Computed values

compound	space group	theory	result
ordered Sr0.5Ca0.5RuO3	Pmc21	r²SCAN	magnitude of e²qQ/h at the Ca site 1.89 MHz; position of the highest-frequency peak in the calcium NQR spectrum 0.391 MHz; principal component of the electric field gradient at the ruthenium site -1.05 ×10²¹ V/m²; Ru quadrupolar asymmetry parameter ηQ 0.49; magnitude of e²qQ/h at the Ru site 11.7 MHz; position of the highest-frequency peak in the ruthenium NQR spectrum 3.37 MHz
BaPdSn2Ge	I4mm	r²SCAN	magnitude of e²qQ/h at the Pd site 42.2 MHz; position of the highest-frequency peak in the palladium NQR spectrum 12.7 MHz; principal component of the electric field gradient at the tin site 17.4 ×10²¹ V/m²; Sn quadrupolar asymmetry parameter ηQ 0.43; principal component of the electric field gradient at the germanium site -6.13 ×10²¹ V/m²; Ge quadrupolar asymmetry parameter ηQ 0.00
ordered MgTa0.75Nb0.25N2	R-3m	r²SCAN	magnitude of e²qQ/h at the Nb site 21.2 MHz; position of the highest-frequency peak in the niobium NQR spectrum 3.53 MHz
Hf3MnAl3Ge2	P-62m	r²SCAN	magnitude of e²qQ/h at the Al site 10.2 MHz; position of the highest-frequency peak in the aluminum NQR spectrum 3.07 MHz; principal component of the electric field gradient at the germanium site -3.61 ×10²¹ V/m²; Ge quadrupolar asymmetry parameter ηQ 0.00; magnitude of e²qQ/h at the Ge site 17.1 MHz; position of the highest-frequency peak in the germanium NQR spectrum 2.85 MHz
Mo4ZnGaC2	P-6m2	r²SCAN	magnitude of e²qQ/h at the Ga site 50.7 MHz; position of the highest-frequency peak in the gallium NQR spectrum 25.4 MHz; principal component of the electric field gradient at the carbon site 0.02 ×10²¹ V/m²
SrAu2InAl	P4/nmm	r²SCAN	magnitude of e²qQ/h at the In site 94.1 MHz; position of the highest-frequency peak in the indium NQR spectrum 15.7 MHz; principal component of the electric field gradient at the aluminum site -0.73 ×10²¹ V/m²; Al quadrupolar asymmetry parameter ηQ 0.00; magnitude of e²qQ/h at the Al site 2.58 MHz; position of the highest-frequency peak in the aluminum NQR spectrum 0.774 MHz
BaPt3GeSi	Cmcm	r²SCAN	magnitude of e²qQ/h at the Ge site 37.5 MHz; position of the highest-frequency peak in the germanium NQR spectrum 6.22 MHz; principal component of the electric field gradient at the silicon site -3.30 ×10²¹ V/m²; Si quadrupolar asymmetry parameter ηQ 0.06
Ba3MgGe2	Ibam	r²SCAN	magnitude of e²qQ/h at the Ge site 29.9 MHz; position of the highest-frequency peak in the germanium NQR spectrum 4.77 MHz